formula & space group & case & method & result & observed \\
\hline
SrTiO$_3$ & Imma, no. 74 & -0.5% [100] uniaxial strain & GGA-PBE & calculated band gap 2.00 eV & unstrained SrTiO3 (Pm-3m): band gap = 3.2 eV (bulk) \\
CoNiSi$_4$ & R-3m, no. 166 & (10-10) in-plane biaxial strain of +0.5% & GFN1-xTB (tight binding) & volume 14.2 Å³/atom & - \\
Al$_4$As$_3$Sb & Pmm2, no. 25 & - & PET-MAD-S 1.6 (machine-learned potential) & lowest optical phonon at the zone centre (negative if imaginary) 70.46 cm⁻¹ & - \\
KLaHfNbO$_6$ & F-43m, no. 216 & - & PET-OMAD-S (machine-learned potential) & volume 13.4 Å³/atom & - \\
SbBN$_2$ & P-6m2, no. 187 & - & rev-vdW-DF2 & volume 12.1 Å³/atom & - \\
rocksalt InAs & - & - & PBE+D3 & formation energy -0.07 eV/atom & InAs (F-43m): formation enthalpy = -58.6 kJ/mol, or -0.304 eV/atom (298 K) \\
MgZnTe$_2$ & P-4m2, no. 115 & (001) in-plane biaxial strain of +2% & HSE06@PBE & calculated smallest direct gap 2.240 eV & - \\
BiInO$_3$ & C2/m, no. 12 & - & optB86b-vdW & hole mass (harmonic mean over directions) 0.951 m_e & - \\